According to WC, Cd2MgCaSe4 (P2/m) has a hole mass (harmonic mean over directions) of 0.440 m_e.
According to DFT (PBEsol), Mg6S2Te3Se (Cm, monoclinic) has a hole mass (harmonic mean over directions) of 0.464 m_e, a shear modulus (Hill average) of 13.69 GPa, a Young's modulus (Hill average) of 37.09 GPa, a Poisson's ratio (Hill average) of 0.355 and a longitudinal speed of sound in a polycrystal of 4.303 km/s.
At the DFT (PBEsol) level, CsNaSeO4 (I-4, tetragonal) (remark: doubtful) shows a hole mass (harmonic mean over directions) of 6.325 m_e.
At the LAK level, Pb4CdS3Se2 (R3m) shows a hole mass (harmonic mean over directions) of 0.271 m_e.
According to DFT (r2SCAN), Al2GaIn3P6 (P-4m2, tetragonal) has a hole mass (harmonic mean over directions) of 0.258 m_e.
At the HLE17 level, Cd2SnSSe2 (P3m1) shows a hole mass (harmonic mean over directions) of 0.813 m_e.
According to AM05, Cs2Sb2STe2Se (P1) has a hole mass (harmonic mean over directions) of 1.291 m_e.
According to DFT (r2SCAN), MgBaB2O5 (C2, monoclinic) (remark: doubtful) has a hole mass (harmonic mean over directions) of 2.965 m_e.
At the DFT (PBEsol) level, MgLiKTe2 (P3m1, trigonal) shows a hole mass (harmonic mean over directions) of 0.606 m_e, a shear modulus (Hill average) of 13.43 GPa, a Young's modulus (Hill average) of 33.81 GPa, an elastic constant C11 of 45.14 GPa and an elastic constant C12 of 17.86 GPa.
According to DFT (LDA), PbZn3SSe3 (Pmm2) (remark: doubtful) has a hole mass (harmonic mean over directions) of 0.631 m_e.
At the TASK level, TiMgN2 (Pmmn, orthorhombic) shows a hole mass (harmonic mean over directions) of 0.609 m_e.
At the PBEsol+U level, Cd2MgF6 (P-31m, trigonal) shows a hole mass (harmonic mean over directions) of 1.830 m_e.
At the DFT (PBEsol) level, Zn5S4Te (I-4, tetragonal) shows a hole mass (harmonic mean over directions) of 0.347 m_e, a shear modulus (Hill average) of 32.03 GPa, a Young's modulus (Hill average) of 83.58 GPa, an elastic constant C11 of 106.8 GPa, an elastic constant C12 of 49.15 GPa and an elastic constant C13 of 57.98 GPa.
At the TM level, HgMg3Te4 (Pm, monoclinic) shows a hole mass (harmonic mean over directions) of 0.346 m_e.
According to DFT (r2SCAN), BaRbSb (P6_3/mmc, hexagonal) has a hole mass (harmonic mean over directions) of 0.204 m_e.
At the vdW-DF2 level, MgK2GeSeS3 (Cm, monoclinic) (remark: doubtful) shows a hole mass (harmonic mean over directions) of 1.031 m_e.
At the r2SCAN+rVV10 level, Sc4Pb3O9 (R-3, rhombohedral) shows a hole mass (harmonic mean over directions) of 1.351 m_e.
At the DFT (PBEsol) level, InGaRbCsO4 (P2/m, monoclinic) shows a hole mass (harmonic mean over directions) of 1.349 m_e, a shear modulus (Hill average) of 43.63 GPa, a Young's modulus (Hill average) of 114.4 GPa, a Poisson's ratio (Hill average) of 0.311 and a longitudinal speed of sound in a polycrystal of 4.957 km/s.
At the PBEsol+D3(BJ) level, Bi2BaS2O4 (C2, monoclinic) shows a hole mass (harmonic mean over directions) of 1.504 m_e.
At the MS0 level, SnGe3Si2N8 (R-3m, rhombohedral) shows a hole mass (harmonic mean over directions) of 0.671 m_e.
At the optB88-vdW level, Ag2RbH2F (I4/mmm, tetragonal) shows a hole mass (harmonic mean over directions) of 0.257 m_e.
At the vdW-DF2 level, HfMnO3 (R-3, rhombohedral) (remark: doubtful) shows a hole mass (harmonic mean over directions) of 3.986 m_e.
According to WC, KHBr2 (R-3m) has a hole mass (harmonic mean over directions) of 1.567 m_e.
At the DFT (LDA) level, NaGaIn2F6 (R-3m) shows a hole mass (harmonic mean over directions) of 1.639 m_e.
At the DFT (r2SCAN) level, PbIn2CaCl6 (R3, rhombohedral) shows a hole mass (harmonic mean over directions) of 2.677 m_e.
At the DFT (PBEsol) level, Pb2AlTaO6 (Fm-3m) shows a hole mass (harmonic mean over directions) of 0.432 m_e, a shear modulus (Hill average) of 98.10 GPa, a Young's modulus (Hill average) of 250.9 GPa, an elastic constant C11 of 299.0 GPa and an elastic constant C12 of 133.8 GPa.
At the DFT (PBEsol) level, Bi2Si2O7 (C2/m, monoclinic) shows a hole mass (harmonic mean over directions) of 0.893 m_e.
At the DFT (r2SCAN) level, AlGaSTe2 (Cc, monoclinic) shows a hole mass (harmonic mean over directions) of 0.511 m_e and a highest zone-centre vibration of the computed cell of 463.7 cm⁻¹.
At the AK13 level, KCsSb2STe2Se (P1, triclinic) shows a hole mass (harmonic mean over directions) of 4.062 m_e.
According to r2SCAN+D3(BJ), La2TaNbO8 (Cm) (remark: doubtful) has a hole mass (harmonic mean over directions) of 2.440 m_e.
According to rev-vdW-DF2, Mo3S4SeTe (Cm, monoclinic) has a hole mass (harmonic mean over directions) of 0.964 m_e.
At the r2SCAN+D3(BJ) level, MgZn3Se2STe (Pm) shows a hole mass (harmonic mean over directions) of 0.305 m_e.